Simulation summary

Crystal  Space group  Method  Absorption cross section per particle volume (C_abs/V) for a small sphere immersed in water, 400 to 700 nm [μm²/μm³]  Absorption cross section per particle volume (C_abs/V) for a small sphere immersed in water, 700 to 1350 nm [μm²/μm³]
CaAgSn2  Cmcm  r2SCAN  13  5.9
Ba2ScMg3Sn4  P-4m2  r2SCAN  15  7.7
PdAg2Au3  P21/m  r2SCAN  26  4.0
In-Sn compound In4Sn3  R-3m, rhombohedral  r2SCAN  5.1  1.5
As1 P2 Ru3 Sc3  P-62m, hexagonal  r2SCAN  11  5.9
Ti-Pd-Pt-Cu compound TiPdPtCu  I-4m2, tetragonal  r2SCAN  9.4  3.5
Nb-Pt-Ag compound Nb6PtAg  Pm-3, cubic  r2SCAN  9.9  2.9
Ge2 Ni4 Si2 Zr3  Immm, orthorhombic  r2SCAN  12  4.5
Y-Sc-Al compound Y2ScAl  Imm2, orthorhombic  r2SCAN  18  5.9
Mn4CoRu  Cmmm  r2SCAN  9.7  3.5
BaMg4Ag4  I4/m  r2SCAN  28  3.8
Ca2RhGa3  P63/mmc  r2SCAN  16  6.1